1. AgBC₄N₄ (#215), +0.8% equibiaxial strain in (001): HSE12 calculated E_gap 6.55 eV
2. WTi₂Zr (#123): SCAN D(E) averaged from about 0.2 eV below to about 0.2 eV above E_F 1.491 states/eV per atom, avg. Fermi velocity v_F 2.946 10⁵ m/s